* α-cristobalite SiO2(101) with 4.9 single silanols per nm², band of the O-H stretch of OH bonded to Si (one mode per cell) at the reacting site after the step O-SiMe3* + SiH2Cl2 → O-SiH2Cl* + SiMe3Cl (earlier: SiMe3(NMe2) binds at O-H and loses NMe2 as HNMe2), 1.6 nm² cell: DFT-PBEsol (remark: not checked against measurements; the product may have lower forms) infrared intensity per cell for polarization perpendicular to the surface 27 km/mol